compound	space group	case	functional	remark	result	measured
rhombohedral As<sub>2</sub>Te<sub>3</sub>	-	Cr<sub>Te</sub> center (3-fold site), sublattice concentration 1/21	LDA	doubtful: the moment doesn't fit the electron count, so bands are partly filled on this k-mesh	computed widest gap near the Fermi level 0.207 eV; computed gap between filled and empty levels 0.000 eV	undoped As2Te3 (monoclinic, C2/m): band gap = 1.0 eV (0 K)
Ti<sub>3</sub>AlGa	No. 8	-	r2SCAN	-	magnetic moment 0.3 μB per atom	-
La2Ir3AgSb4	C222	Ga substituting for Sb (site 3 of 3), 1 in 12	HSE06	doubtful: it includes the strain energy of another functional's geometry	substitution energy 0.5 eV	-
Ti<sub>2</sub>VPtN	No. 65	-	r2SCAN	doubtful: the average over energy may be far from the value at the Fermi level itself, and can even change the other way	density of states within about 0.4 eV of the Fermi level 0.735 states/eV per atom	-
HfCo<sub>2</sub>Al<sub>5</sub>	No. 139	-	r2SCAN	-	lattice constant a 3.937 Å; lattice constant c 14.57 Å	-
In<sub>3</sub>AlP<sub>2</sub>As<sub>2</sub>	No. 156	P<sub>Al</sub><sup>0</sup> center, relative to the pure elements, supercell of 32 atoms	MACE-MPA-0 (machine-learned potential)	-	formation energy 2.2 eV	-
Ca<sub>2</sub>Pd<sub>2</sub>Cu(100) slab	No. 43	9.6 Å slab	vdW-DF-cx	-	work function 2.8 eV	-
RbLiGeF<sub>6</sub>	No. 149	-	HSE06	-	volume 16 Å³ per atom	-
cubic Zr<sub>2</sub>C(001) slab	No. 227	7.0 Å slab	r2SCAN+SOC	-	density of states within about 0.2 eV of the Fermi level 0.661 states/eV per atom	-
MgCd<sub>2</sub>ZnO<sub>4</sub>	No. 10	V<sub>O</sub><sup>0</sup> center (next to 3 Cd, 1 Mg and 2 Zn), cell size N<sub>atoms</sub> = 32	HSE06	-	computed widest gap near the Fermi level 1.810 eV; computed gap between filled and empty levels 1.810 eV	-
AgHg2InTe4	I-42m	Al substituting for Hg, 1 in 8	LDA	doubtful: it includes the strain energy of another functional's geometry	substitution energy -0.2 eV	-
MgYbGa4	P-6m2	-	r2SCAN+SOC	-	computed band gap 0.0 eV	-
NiTaO4	I41md	(110) surface, 9.3 Å film	r2SCAN	-	ionization energy 7.7 eV	-
Y3ZnGa2	-	(110) film, about 10 Å thick, with Sn for the outermost Ga	HSE06	-	work function 3.9 eV	-
CuSn<sub>2</sub>As<sub>3</sub>	No. 9	-	PBEsol	-	lowest optical phonon at the zone centre (negative if imaginary) 42.77 cm⁻¹	-
RaMnTeO6	P312	neutral Xe interstitial, 27-atom cell, from the pure elements	mBEEF	doubtful: it includes the strain energy of another functional's geometry	formation energy 5.1 eV	-
Mg<sub>4</sub>Ag<sub>3</sub>(100) slab	No. 139	5.0 Å slab	PBEsol	-	surface energy 1.1 J/m²	-
Ca2V2O7	C2/m	-	PBEsol	-	lowest optical phonon at the zone centre (negative if imaginary) 117.7 cm⁻¹	-
Hf<sub>3</sub>Au<sub>5</sub>(110) slab	No. 123	7.4 Å slab	r2SCAN	-	surface energy 1.4 J/m²	-
Ag<sub>8</sub>Ge	No. 139	-	PBEsol	-	bulk modulus 115 GPa	-
TaRu(100) slab	No. 65	12.2 Å slab	HSEsol	-	computed band gap 0.0 eV	-
CuPtF6	P-31c	neutral Cu vacancy, 48-atom cell	r2SCAN	doubtful: the cells may differ in a second way, such as a distortion that only some of them made, so their differences needn't come from the stated change	density of states within about 0.4 eV of the Fermi level 0.354 states/eV per atom	-
Au2GeSb	R-3m	(11-20) surface, 5.9 Å film	r2SCAN+SOC	-	density of states within about 0.2 eV of the Fermi level 0.505 states/eV per atom	-
CdO(001) slab	No. 225	16.5 Å slab	SOGGA	-	computed band gap 0.0 eV	bulk CdO (rocksalt, Fm-3m): band gap = 0.84 eV (300 K, indirect)
BeZn<sub>6</sub>S<sub>4</sub>Te<sub>3</sub>	No. 8	Cu<sub>Zn</sub> center (site 3 of 6), sublattice concentration 1/12	LDA	-	computed widest gap near the Fermi level 0.738 eV; computed gap between filled and empty levels 0.000 eV	-
YZnGa<sub>3</sub>(100) slab	No. 107	12.5 Å slab	LDA	doubtful: it includes the strain energy of another functional's geometry	surface energy 1.0 J/m²	-
ThTlTe<sub>2</sub>Br	No. 11	-	MACE-MPA-0 (machine-learned potential)	-	formation energy -1.2 eV per atom	-
ScTaCr<sub>4</sub>	No. 216	V<sub>Sc</sub><sup>0</sup> center, cell size N<sub>atoms</sub> = 24	optB86b-vdW	-	density of states within about 0.4 eV of the Fermi level 1.033 states/eV per atom	-
CaScAsO	Pmma	-	HSE06	-	computed widest gap near the Fermi level 0.465 eV; computed gap between filled and empty levels 0.465 eV	-
HfPt<sub>2</sub>S<sub>2</sub>Se<sub>4</sub>	No. 12	two-dimensional crystal, 2L	HSE06+D3	doubtful: the cells may differ in a second way, such as a distortion that only some of them made, so their differences needn't come from the stated change	computed band gap 1.6 eV	-
In<sub>7</sub>As<sub>5</sub>Sb<sub>2</sub>	No. 12	Sn<sub>Sb</sub> center, sublattice concentration 1/4	HSE06	-	density of states within about 0.4 eV of the Fermi level 0.422 states/eV per atom	-
Ta2Nb2RuCo7	C2/m	Zn substituting for Co (site 3 of 4), 1 in 21	MACE-MPA-0 (machine-learned potential)	-	substitution energy 0.3 eV	-